{"formula": "ordered AlSb₀.₅As₀.₅", "sg": "P4̄m2, no. 115", "case": "Ni_{Al}, chemically ordered alloy, growth conditions giving the lowest formation energy, Δμ(Ni) = -0.86 eV, Δμ(Al) = -0.48 eV with respect to elemental Ni and Al", "xc": "r²SCAN+rVV10 with HSE06 band edges", "remark": "not checked against measurements", "formation energy at the VBM for charge state +1 [eV]": 2.11, "formation energy at the VBM for charge state 0 [eV]": 2.27, "formation energy at the VBM for charge state -1 [eV]": 2.82, "formation energy at the VBM for charge state -2 [eV]": 4.42, "formation energy for EF in the middle of the band gap [eV]": 2.16}
{"formula": "α-cristobalite SiO₂(101) with a single-silanol density of 4.9 nm⁻²", "case": "band of the bend of OH bonded to Si (mixed with the Si-O stretch of OH bonded to Si; motion of the slab's own bonds; the higher in wavenumber of 2 such; 2 modes per cell) at the reacting site before the step O-SiMe3* + Sn(NMe2)4 → O-Sn(NMe2)3* + SiMe3(NMe2) (earlier: SiMe3(NMe2) binds at O-H and loses NMe2 as HNMe2), computational cell 1.6 nm² in area", "xc": "rev-vdW-DF2", "remark": "not checked against measurements", "integrated IR absorption intensity per cell, polarised along the surface normal [km/mol]": 10}
{"formula": "the reaction CHOH* → HCO* + H* on N-terminated ε-TaN(10-11)", "xc": "harmonic transition-state theory on RPBE//rev-vdW-DF2", "decadic logarithm of the forward rate coefficient in s⁻¹ at 200 °C": 6.7, "decadic logarithm of the forward rate coefficient in s⁻¹ at 300 °C": 7.7, "decadic logarithm of the forward rate coefficient in s⁻¹ at 400 °C": 8.5, "log10(k_rev/s⁻¹) at 300 °C, per site at unit coverages": -8.1}
{"formula": "atomic I adsorbed on IrSi(011) (indexed with b < a < c, Si termination) pre-dosed to 8.3 I per nm²", "case": "slab area 1.57 × 10⁻¹⁴ cm² per cell", "xc": "optB88-vdW//rev-vdW-DF2", "remark": "the same calculation in rev-vdW-DF2 missed its lab check on clean surfaces; the layer rearranges into a higher form than its reference, and a lower one may exist", "Ead (negative = bound) [eV]": -1.12, "adsorption energy difference from the bare surface (positive if weaker) [eV]": 1.44}
{"formula": "germanium (100)-(2×1) surface with one OH group and one hydrogen atom per dimer and the groups lined up on one side of the row", "case": "band of the Hf-N stretch of N bonded to two C and Hf (mixed with the rock of CH3 bonded to N; symmetric N-C stretch of CH3 bonded to N; 2 modes per cell) at the reacting site after the step O-H* + Hf(NMe2)4 → O-Hf(NMe2)3* + HNMe2, computational cell 1.3 nm² in area", "xc": "rev-vdW-DF2", "remark": "the product may have lower forms", "mean bond length ⟨r⟩ of the stretching bonds [angstrom]": 2.058}
{"formula": "wurtzite aluminium nitride", "sg": "P6₃mc, no. 186", "case": "Ti_{Al}–Zr_{Al} center, defect charge 0, total spin 1, approximate point group Cs", "xc": "PBEsol on HSE06 geometries", "remark": "the ground state is unsure", "spin population summed over all Al atoms [electrons]": 0.23, "spin population summed over all N atoms [electrons]": 0.38, "spin population summed over all Ti atoms [electrons]": 0.96, "spin population summed over all Zr atoms [electrons]": 0.43}
{"formula": "silicon carbodiimide nitride (Si₂CN₄)", "sg": "Aea2, no. 41", "case": "Pd_{Si}", "xc": "DD-RSH-CAM", "remark": "less sure for a partly filled d or f shell", "(+1/0) thermodynamic transition level above the valence band edge [eV]": 1.15, "(+1/0) thermodynamic transition level below the conduction band edge [eV]": 6.31, "(0/-1) thermodynamic transition level above the valence band edge [eV]": 2.02, "(0/-1) thermodynamic transition level below the conduction band edge [eV]": 5.44, "(-1/-2) thermodynamic transition level above the valence band edge [eV]": 3.43, "(-1/-2) thermodynamic transition level below the conduction band edge [eV]": 4.03}
{"formula": "amorphous In-Zn oxide (In:Zn = 2:1)", "case": "H atom (of a hydroxyl; nearest O at 0.983 and 1.95 Å; its O has In at 2.22 Å (which has 6 O), In at 2.25 Å (6 O), In at 2.37 Å (6 O)) at interstitial H (charge +1; as a hydroxyl; nearest metals In at 2.7 Å, In at 2.8 Å, Zn at 2.8 Å, In at 2.9 Å and In at 3.1 Å)", "xc": "r2SCAN", "remark": "such values missed their lab check, which had only other elements; a learned potential made the glass", "²H quadrupole coupling constant C_Q [MHz]": 0.243, "electric field gradient asymmetry parameter": 0.03}
{"formula": "amorphous In-Zn-O with In:Zn = 1:3", "case": "Zn atom (bonded to 4 O; 3.34 Å from the defect) at interstitial H (charge -1; as a hydroxyl; nearest metals Zn at 2.3 Å, Zn at 2.5 Å, Zn at 2.7 Å, In at 2.7 Å and In at 2.7 Å)", "xc": "r2SCAN", "remark": "such values missed their lab check; a learned potential made the glass; it may ionize in a larger cell; metals trap two of the electrons, and in HSE06 such forms are almost never as stable as charge +1", "⁶⁷Zn quadrupole coupling constant (C_Q) [MHz]": -24.1, "electric field gradient asymmetry parameter": 0.74}
{"formula": "gas-phase reaction Rh(C5H5)(C4H6) + PH₃ → Rh(CH₂CHCHCH₂)(PH₂) + C5H6", "xc": "transition-state theory with Eckart tunneling on PW6B95-D3(BJ)//ωB97X-D3(BJ)", "remark": "the same calculation in ωB97M-V missed its lab check on rates", "log10 k at 100 °C (high-pressure limit, k in cm³ molecule⁻¹ s⁻¹)": -32.0, "log10 k at 200 °C (high-pressure limit, k in cm³ molecule⁻¹ s⁻¹)": -28.0, "log10 k at 300 °C (high-pressure limit, k in cm³ molecule⁻¹ s⁻¹)": -25.4, "log10 k at 400 °C (high-pressure limit, k in cm³ molecule⁻¹ s⁻¹)": -23.6}
{"formula": "amorphous In-Ga-O with In:Ga = 1:5", "case": "In atom (bonded to 6 O at 2.13 to 2.60 Å), defect-free quenched configuration #6", "xc": "LAK on r²SCAN geometries", "remark": "such values missed their lab check, which had only other elements; a learned potential made the glass", "indium-115 quadrupolar coupling C_Q [MHz]": -178}
{"formula": "chlorinated α-Al2O3(0001), with 5.1 terminal Cl and 5.1 bridging OH per nm²", "case": "recoil ejection of OH from the surface, individual trajectory after a 10.66 eV surface-normal kick toward the vacuum on OH as a whole, linked to the slab by 3 O–Al bonds, its O located 2.63 Å below the uppermost atom, 1.37 nm² cell at 0 K", "xc": "r²SCAN molecular dynamics", "backward pull on the OH unit 4.97 fs into the trajectory [eV/Å]": 3.24, "backward pull on the OH unit 10.11 fs into the trajectory [eV/Å]": 5.42, "backward pull on the OH unit 16.09 fs into the trajectory [eV/Å]": 6.49, "backward pull on the OH unit 24.46 fs into the trajectory [eV/Å]": 2.80, "backward pull on the OH unit 36.46 fs into the trajectory [eV/Å]": 0.42, "backward pull on the OH unit 49.96 fs into the trajectory [eV/Å]": 0.27}
{"formula": "Rh(cyclo[CCHCHCHCH])(cod)* → Rh(cod)* + cyclo[CCHCHCHCH]* on Rh(100)", "case": "cod: 1,5-cyclooctadiene", "xc": "optB88-vdW//rev-vdW-DF2", "remark": "this method puts whole depositions too far uphill; an adsorbate's ring lies on the surface, and has nearly left its metal", "ΔEr (each adsorbed species calculated separately) [eV]": 0.45}
{"formula": "amorphous In-Ga-Zn oxide (In:Ga:Zn = 1:4:1)", "case": "O atom (bonded to 3 Ga and 1 Zn; 3.15 Å from the defect) at an O vacancy (charge 0; the missing O was bonded to 1 In and 3 Ga; nearest metals Ga at 1.5 Å, Ga at 2.0 Å, Ga at 2.4 Å, In at 2.5 Å and Ga at 3.2 Å)", "xc": "r2SCAN", "remark": "not checked against measurements; a learned potential made the glass; with the core hole its sign may differ", "initial-state O 1s core-level shift (CLS) from the mean O binding energy in the defect-free film [eV]": 0.03, "initial-state O 1s core-level binding energy shift relative to the same atom in the defect-free structure [eV]": -0.33}
{"formula": "4H-SiC", "sg": "P63mc", "case": "Re on Si's site, 4H polytype, charge +2, spin 1/2, on the quasi-cubic site of Si, about C1 symmetry, nucleus: Si with 4 C at 1.87 to 1.94 Å, 3.18 Å from the atom with the most spin", "xc": "DD-PBE0 on HSE06 geometries", "Voronoi spin population of the atom [electrons]": 0.015}
{"formula": "bare Ru(0001)", "case": "band of the antisymmetric C-H stretch of CH3 bonded to N (10 modes per cell) at the reacting site after the step Ti(NMe2)4 → Ti(NMe2)3* + NMe2*, 1.0 nm² cell", "xc": "r²SCAN+rVV10", "remark": "the product may have lower forms", "mean bond length ⟨r⟩ of the stretching bonds [angstrom]": 1.101, "Cartesian harmonic force constant k coupling the two atoms along their bond [eV/Å²]": 27.6}
{"formula": "amorphous In-Zn-O with In:Zn = 1:1", "case": "O atom (neighbours In at 2.07 Å (which has 4 O), In at 2.08 Å (5 O), In at 2.14 Å (6 O), In at 2.43 Å (6 O); 2.52 Å from the defect) at an O vacancy holding two H (charge 0; as two H on metals; the missing O was bonded to 2 In and 2 Zn; nearest metals Zn at 2.0 Å, In at 2.1 Å, Zn at 2.5 Å, In at 2.7 Å and In at 3.4 Å)", "xc": "r²SCAN ΔSCF", "remark": "not checked against measurements; a learned potential made the glass; the structure isn't a minimum in HSE06", "oxygen 1s core-level binding energy minus its mean value in the film without defects [eV]": -0.19}
{"formula": "monoclinic zirconium oxide", "case": "Ru_{Zr}, charge -3, spin 1/2, about C1 symmetry, nucleus: Zr with 7 O at 1.98 to 2.30 Å, 3.65 Å from the atom with the most spin", "xc": "PBEsol on HSE06 geometries", "remark": "hardly checked against measurements for such a metal; this charge is never the stable one; the isotropic part is numerically unsure by about 3 MHz; the isotropic part lacks core polarization", "⁹¹Zr Fermi contact term A_iso [MHz]": 2.93}
{"formula": "aqueous cleavage of the Si-Si bond of Si(NH2)3-SiH3 (a cluster model of silicon-rich nitride) by F⁻", "case": "associative pathway, 3 additional explicit waters, etchant concentration 1 mol/L", "xc": "B3LYP-D4/C-PCM", "remark": "this method missed its lab check", "Gibbs free energy rise ΔG (25 °C, between the two barrier-defining points of ωB97M-V) [kJ mol⁻¹]": 66.9}
{"formula": "Zn₂SiO₄ in the amorphous state", "case": "reaction Si-O + H2 → Si-H + H-O of one molecule with one Si-O bond, at one 1.6 Å bond between the attacked Si (bonded to 4 O) and the leaving O (bonded to 1 Si and 1 Zn, bond angle 109°), selected for its low transition state", "xc": "r²SCAN+rVV10", "remark": "a learned potential made the glass", "zero-point energy correction to the pre-reaction complex energy (relative to the free gas and the empty glass) [eV]": 0.17}
{"formula": "reaction SiH₃Cl* → SiH₂Cl* + H* on Si-terminated MnP-type RhSi(011) (axes b < a < c) precovered with 15.2 F per nm²", "case": "slab area 1.58 × 10⁻¹⁴ cm² per cell", "xc": "harmonic transition-state theory on optB88-vdW//rev-vdW-DF2", "remark": "the same calculation in rev-vdW-DF2 missed its lab check on clean surfaces' barriers; the layer has a lower arrangement that the search missed; the surface itself rearranges; counts from the reactant's rearranged layer; the top may be too high, as its layer is in a higher form than the reactant's; may include a further rebuilding of the surface; the layer is metastable; a lower path, on which other bonds change too, may exist; only an estimate, as no saddle converged; may be too fast, as any rise to the separated fragments isn't counted; a reactant or product has no intact minimum", "log10 of the reactive sticking probability at 300 °C, assuming no blocking by the layer": -20.2}
{"formula": "bare NiSi(010), in the setting Pnma, whose b is the shortest axis", "case": "Si atom (bonded to 2 Cl, and to 2 Si of the surface) of intact adsorbed SiCl2, coverage 0.89 per nm²", "xc": "RPBE ΔSCF on r²SCAN+rVV10 geometries", "remark": "not checked against measurements; the thin slab distorts; the surface is metastable, as it has a lower form; at best metastable, as a reacted form is lower", "XPS chemical shift of Si 2p3/2 vs. Si bonded to 2 Cl in SiCl₂(g) (adsorbate-free surface work function added) [eV]": -3.84}
{"formula": "ferroelectric orthorhombic hafnium dioxide", "case": "F_{O}–Si_{Hf} center, charge 0, spin 1/2, on the O site with 3 Hf at a mean 2.10 Å, about C1 symmetry, nucleus: O with 1 Si at 1.72 Å and 3 Hf at 2.27 to 2.33 Å, 1.72 Å from the atom with the most spin", "xc": "r²SCAN on HSE06 geometries", "remark": "this charge is never the stable one; the electron may be partly the host's own; in a test radical the isotropic part was over 25% off the all-electron value", "¹⁷O isotropic hyperfine coupling constant [MHz]": -59.1, "¹⁷O anisotropic HFCC A_aniso (A∥ = A_iso + 2A_aniso) [MHz]": -7.84}
{"formula": "gas-phase abstraction Rh(Me-amd)(CO)₂ + Br → Rh(CH₃NC(CH₂)NCH₃)(CO)₂ + HBr", "case": "Me-amd: N,N'-dimethylacetamidinate", "xc": "PBE0-D3(BJ)//ωB97X-D3(BJ)", "remark": "the same calculation in ωB97M-V missed its lab check on activation energies; the saddle lies below the separated products", "enthalpy of activation at 298 K (doublet pathway, from separated reactants) [kJ mol⁻¹]": 16.2}